r²SCAN predicts that trigonal In₂V₃TiC₂ in P3m1 has a minimum vanadium–carbon bond distance d_min of 2.04 angstrom, a minimum titanium–carbon bond distance d_min of 2.09 angstrom and a minimum vanadium–indium bond distance d_min of 2.91 angstrom.

r2SCAN+rVV10 gives tetragonal YSrTe₂ in P4/mmm a minimum strontium–tellurium bond distance d_min of 3.18 angstrom and a minimum yttrium–tellurium bond distance d_min of 3.18 angstrom.

r²SCAN gives Pb2ZnNpS5 in Cmc21 a minimum zinc–sulfur bond distance d_min of 2.27 angstrom, a minimum neptunium–sulfur bond distance d_min of 2.69 angstrom and a minimum lead–sulfur bond distance d_min of 2.88 angstrom.

r²SCAN predicts that V4P2N in Pbam has a minimum vanadium–nitrogen bond distance d_min of 1.96 angstrom and a minimum vanadium–phosphorus bond distance d_min of 2.37 angstrom.

r²SCAN predicts that tetragonal Pd₄Fe in I4/m has a shortest Pd–Pd distance of 2.72 angstrom and a minimum iron–palladium bond distance d_min of 2.73 angstrom.

r²SCAN predicts that monoclinic Bi₂IrRhHf₂ in Pm has a minimum rhodium–bismuth bond distance d_min of 2.74 angstrom, a minimum hafnium–iridium bond distance d_min of 2.75 angstrom, a minimum hafnium–rhodium bond distance d_min of 2.76 angstrom and a minimum iridium–bismuth bond distance d_min of 2.77 angstrom.

r2SCAN+U+rVV10 predicts that NaSrMnBr5 in C2/c has a minimum manganese–bromine bond distance d_min of 2.51 angstrom, a minimum sodium–bromine bond distance d_min of 2.90 angstrom and a minimum strontium–bromine bond distance d_min of 2.97 angstrom.

r²SCAN predicts that Hf3O3N2 in Cm has a minimum hafnium–oxygen bond distance d_min of 2.02 angstrom and a minimum hafnium–nitrogen bond distance d_min of 2.03 angstrom.

r2SCAN+rVV10 predicts that C12H10CuN6S2 in C2/c has a minimum nitrogen–hydrogen bond distance d_min of 1.00 angstrom, a minimum carbon–hydrogen bond distance d_min of 1.08 angstrom, a minimum carbon–nitrogen bond distance d_min of 1.18 angstrom, a minimum carbon–sulfur bond distance d_min of 1.62 angstrom and a minimum copper–nitrogen bond distance d_min of 1.93 angstrom.

r²SCAN predicts that orthorhombic Pt₄RhLa in Cmmm has a minimum rhodium–platinum bond distance d_min of 2.66 angstrom and a minimum lanthanum–platinum bond distance d_min of 3.11 angstrom.

r²SCAN predicts that Hf2Au3 in I4/mmm has a minimum hafnium–gold bond distance d_min of 2.85 angstrom.

r2SCAN+rVV10 gives rhombohedral Ni₂SbSe₃ in R3̄m a minimum nickel–selenium bond distance d_min of 2.36 angstrom and a minimum nickel–antimony bond distance d_min of 2.60 angstrom.

r2SCAN+U gives trigonal MgCeTlBr₆ in P3̄1c a minimum magnesium–bromine bond distance d_min of 2.70 angstrom, a minimum cerium–bromine bond distance d_min of 2.93 angstrom and a minimum thallium–bromine bond distance d_min of 3.33 angstrom.

r²SCAN gives hexagonal GaNi₃Ca₂ in P6₃/mmc a minimum nickel–gallium bond distance d_min of 2.53 angstrom and a minimum calcium–nickel bond distance d_min of 2.96 angstrom.

r²SCAN predicts that tetragonal Cu₂SrGeS₄ in I4̄2m has a minimum germanium–sulfur bond distance d_min of 2.22 angstrom, a minimum copper–sulfur bond distance d_min of 2.38 angstrom and a minimum strontium–sulfur bond distance d_min of 2.96 angstrom.

r²SCAN predicts that monoclinic Co₂Zr₃Hf₂ in C2/m has a minimum zirconium–cobalt bond distance d_min of 2.61 angstrom and a minimum hafnium–cobalt bond distance d_min of 2.62 angstrom.